Calculated properties

* reaction Mo((CH3)3CN)2Cl2* → Mo((CH3)3CN)Cl2* + (CH3)3CN* on Mo(110) precovered with 9.1 CO per nm², slab area 1.75 × 10⁻¹⁴ cm² per cell: r2SCAN+rVV10//rev-vdW-DF2 (remark: the same calculation in rev-vdW-DF2 missed its lab check on clean surfaces' barriers; the barrier may be far too high, as the path may not begin at the reactant's lowest pose; the surface itself rearranges; the layer rearranges into a higher form than its reference, and a lower one may exist; the clean surface was searched harder than the layer; only an estimate, as no saddle converged) E$_{TS}$(covered) − E$_{TS}$(clean), both relative to the gas phase 4.44 eV
* an O vacancy near the interface of Al2O3 on Ge(001), 0.4 Å into the amorphous Al2O3 from interface 1, the upper (001) face of Ge against Al2O3, at a site bonded to 1 Al + 2 Ge: HSE (remark: one site in one model; the carrier is trapped on other atoms nearby; its rebonding leaves an atom further out short of a bond) net spin polarization N↑ − N↓ in charge state -2 0.00 μ_B, minimum Ge-Al distance across the vacancy (q = -2) 3.22 angstrom
* β-Ga2O3 [C2/m], Mg on Ga's site next to N on O's site, charge +3, at a 6-fold site of Ga and a 3-fold site of O, C1 symmetry, local vibrational mode: the highest of 2: HSE06 at r2SCAN's lattice (remark: its lab check passed, but had no case like this) harmonic wavenumber ν̃ 1182 cm-1
* anatase-type TiO$_2$ containing 1 oxygen vacancy and 2 Ti-site Y for every 24 formula units, Pm-symmetry configuration, lowest in energy of those found, stress σ = 0: r2SCAN+rVV10 (remark: not checked against measurements) maximum Y displacement from the ideal position 0.15 angstrom, maximum O displacement from the ideal position 0.60 angstrom